Calculated properties

Zr2AgB3 [R3m, #160]; r²SCAN; γ at τ_max: 4 %; ideal strength τ_max for (001)[100] shear: 2.5 GPa
Ir2OsO6 [Pnnm, #58]; r²SCAN; γ at τ_max: 35 %; ideal strength τ_max for (001)[100] shear: 38.3 GPa
Fe3B2 [P4/mbm, #127]; r²SCAN; γ at τ_max: 25 %; ideal strength τ_max for (001)[100] shear: 31.1 GPa
Ba4TiTa3O12 [Im-3m, #229]; r²SCAN; γ at τ_max: 26 %; ideal strength τ_max for (001)[100] shear: 24.1 GPa